a freestanding Hf₀.₅Zr₀.₅O₂ membrane with (110) faces and 3 cation layers, derived from the polar oIII polymorph (Pca2_1) (bare faces, alternately stacked Hf and Zr planes, polar direction parallel to c) was studied in one-shot HSE06 on r²SCAN+rVV10 orbitals and geometries (remark: not checked against measurements; it may have no barrier to the lower form; only metastable), where its surface energy (mean of both faces) equals 1.81 J/m2 and its energy relative to the bulk monoclinic (P21/c) phase equals 1453.3 meV per cation.
An ordered monolayer of the alkyne C10H18 (Ge-H* + R-C≡CH → Ge-CH=CHR*, R = octyl) on H-terminated Ge(100)-(2×1) (one H per dimer atom) (molecular coverage 3.13 nm⁻², 1 per periodic cell) was studied in optB88-vdW on rev-vdW-DF2 geometries (remark: not checked against measurements), where its reaction energy per molecule (from the uncoated surface and the gas, negative if favourable) equals -2.76 eV.